First-principles data

Task: estimate the HSEsol result for the (100) surface of Pd6CuZn2 (Fmmm) (8.0 Å film).
Answer: calculated energy band gap 0.00 eV

Task: estimate the r²SCAN+D3(BJ) result for I_Se (site 3 of 4) in W3VSe8 (#187) (1 in 24) (remark: doubtful: it includes the strain energy of another functional's geometry).
Answer: substitution energy E_sub 1.73 eV

Q: What does DFT (r2SCAN) give for a neutral Mg interstitial in Mg3Cd3S4Te2 (Cm) (36-atom cell, from the pure elements) (remark: doubtful: a label or description may not fit the structure that was computed)?
A: The defect formation energy is 1.08 eV.

Task: estimate the MS0 result for Ti8O15 (#2).
Answer: average DOS within approximately ±0.4 eV of the Fermi level 0.359 states/eV per atom, spin polarisation in the vicinity of the Fermi level 45.58 % and maximum atom-resolved spin moment 0.411 Bohr magnetons

Task: estimate the DFT (r2SCAN) result for WFe2Ni (#119).
Answer: net magnetic moment μ 0.83 μB/atom

Q: What does DFT-PBEsol give for the (110) facet of CoPd2Al3 (#123) (8.2 Å film)?
A: The net magnetic moment μ is 0.05 μB/atom.

Q: What does MACE-MPA-0 (machine-learned potential) give for IrCo2NiGa4 (#166)?
A: The formation enthalpy is -0.33 eV atom⁻¹.

Q: What does DFT (LDA) give for the (100) facet of ScNi2B2C (#139) (10.0 Å film) (remark: doubtful: it includes the strain energy of another functional's geometry)?
A: The specific surface energy is 2.73 J/m2.

As measured, undoped ZrO2 (tetragonal, P42/nmc) has a band gap of 5.8 eV.
Q: What does evGW0@r²SCAN give for Mo_Zr in ZrO2 (#137) (1 in 8)?
A: The calculated largest Eg near the Fermi energy is 3.454 eV and the calculated electronic gap between occupied and empty levels is 3.454 eV.

Task: estimate the MACE-MPA-0 (machine-learned potential) result for CoPt3 (Pmmm).
Answer: formation enthalpy -0.05 eV atom⁻¹

Q: What does PET-OMAD-S (machine-learned potential) give for Mg4Zr4Cu3AgIn4 (#215)?
A: The polycrystalline Poisson's ratio ν (Hill average) is 0.357, the longitudinal acoustic velocity (polycrystalline average) is 4.284 km s⁻¹, the transverse elastic wave velocity in the polycrystal is 2.020 km s⁻¹ and the Debye temperature ΘD from the average sound velocity is 254.1 K.

Task: estimate the N12 result for Bi4Si3O12 (I-43d) (remark: doubtful: it includes the strain energy of another functional's geometry).
Answer: formation enthalpy -2.11 eV atom⁻¹